r2SCAN meta-GGA predicts that Sr₂Pd₅Cu₅ [Pmmm, orthorhombic] has a hyperbolic window width of 0.00 eV and a mean imaginary part of the interband dielectric function from 800 to 2500 nm of 21.